DFT results

nitrided SiO2 on the polar faces of 4H-SiC, O vacancy (charge +2; 0.9 Å into the amorphous SiO2 from the interface at the Si face (0001) of 4H-SiC; nearest its centre are Si at 2.0 Å, Si at 2.3 Å and O at 2.6 Å) in a stack / PBEsol on HSE06 geometries (remark: atoms' shifts narrowly missed their lab check; one small model of the interface) / defect-induced C 1s BE shift in the initial-state approximation (one atom, 2.9 Å from the defect center): 1.27 eV / defect-induced N 1s BE shift in the initial-state approximation (one atom, 3.1 Å from the defect center): 1.02 eV / defect-induced O 1s BE shift in the initial-state approximation (one atom, 3.3 Å from the defect center): 0.80 eV / defect-induced Si 2p BE shift in the initial-state approximation (one atom, 3.3 Å from the defect center): 1.25 eV / defect-induced Si 2p BE shift in the initial-state approximation (one atom, 3.4 Å from the defect center): 1.18 eV / initial-state ΔBE(Si 2p) due to the defect (single atom, 3rd highest ΔBE of 3 site types 3.5 Å from defect center): 0.83 eV